Within r²SCAN+rVV10, tricarbonyl(trimethylenemethane)ruthenium adsorbed on a full inhibitor layer of butyltrihydroxysilane (bound by Si(nBu)(OH)3 + H* → SiC4H11O2* + H2O; 2.8 per nm²) on a-SiO₂ with an OH site density of 4.1 sites/nm² (lateral cell area: 1.45 nm²) (remark: not checked against measurements; one patch of a glass that a learned potential made; the slab has a lower form) is found to have a molecular E_ads, negative for exothermic adsorption of -0.68 eV.
Within optB88-vdW//r²SCAN+rVV10, bis(cyclopentadienyl)ruthenium adsorbed on a full inhibitor layer of 3-hexyne (bound by hexyne → C6H9* + ½ H2; 2.7 per nm²) on Cu(111) (clean surface) (lateral cell area: 1.48 nm²) (remark: not checked against measurements) is found to have a molecular E_ads, negative for exothermic adsorption of -0.70 eV.